DFT results

Formula & Space group & System & Theory & Remark & Isotropic hyperfine parameter a for ²⁷Al [MHz] & ²⁷Al anisotropic hyperfine constant b (A∥ = a + 2b) [MHz] \\
\hline
wurtzite AlN & P63mc & N on Al's site, charge -1, spin 1/2, about Cs symmetry, nucleus: Al with 4 N at 1.86 to 1.90 Å, 5.4 Å from the atom with the most spin, mean of 2 alike & hybrid DFT (HSE06) & the isotropic part lacks core polarization & 1.94 & 0.21 \\
α-Al2O3 & R-3c & interstitial Fe, charge -1, spin 1/2, about C1 symmetry, nucleus: Al with 4 O at 1.79 to 2.04 Å and 1 Fe at 2.16 Å, 2.16 Å from the atom with the most spin & hybrid DFT (HSE06) & this charge is never the stable one; the isotropic part lacks core polarization & -314 & -8.60 \\